Simulation summary

β-zirconium(IV) molybdate, -0.75% uniaxial strain along [001] by r²SCAN (remark: without LO-TO splitting) => maximum zone-center phonon frequency (no LO-TO splitting) 1025 cm⁻¹